* diffusion of the pair of substitutional Cu and a vacancy on Ta sites along the (0001) twin boundary in WC-type TaN: DFT (r2SCAN) (remark: not checked against measurements; not relaxed in its magnetic state) segregation energy referenced to the identical defect in bulk TaN (negative values favor segregation) -1.35 eV